DFT results

| crystal | space group | system | functional | remark | electron affinity [eV] |
|---|---|---|---|---|---|
| francium cadmium phosphide FrCdP | #129 | (1 0 0) surface plane, 11.2 Å film | r2SCAN | - | 2.46 |
| K2ZnF4 | I4/mmm | (001) surface, 13.0 Å film | HSE06 | - | 0.64 |
| Sn2PtS4Se2 | #8 | nanosheet, 1 layer | r2SCAN+D3(BJ) | doubtful | 4.92 |
| (1 0 0)-oriented K2HgGeSe4 surface | #121 | 4.0 Å film | HISS | - | 3.03 |